formula; space group; theory; computed Eg [eV]
triclinic C10H10O4S2; P-1; rVV10; 2.6